crystal  case  functional  remark  result
Ru(0001), with a quarter layer of O in hcp hollows (2×2)  reaction O-[C3H9Si]* + Hf(NMe2)4 → O-Hf(NMe2)3* + [C3H9Si]NMe2 (Hf(NMe2)4 = tetrakis(dimethylamido)hafnium) at a full inhibitor layer of (dimethylamino)trimethylsilane (bound by SiMe3(NMe2) → SiC3H9* + C2H6N*; 1.1 per nm²), 1.76 nm² cell, gas at 10 Pa  transition-state theory on optB88-vdW//r2SCAN+rVV10  not checked against measurements; the separated products may be too high; with estimated vibrations  Arrhenius activation energy of desorption of the gaseous product (250 °C) 1.55 eV; log10 of the rate constant of desorption of the gaseous product in s⁻¹ (250 °C) 4.9
F-terminated amorphous Al2O3 (7.2 F nm⁻²)  bis(ethylcyclopentadienyl)ruthenium adsorbed on a full inhibitor layer of aniline (bound by aniline → aniline*; 0.9 per nm²), 10 Pa gas pressure, 1.11 nm² cell  transition-state theory on r2SCAN+rVV10  not checked against measurements; one patch of a glass that a learned potential made; the slab has a lower form; with estimated vibrations  log10 of the equilibrium fractional coverage by the intact molecule, ignoring reactions (250 °C) -6.6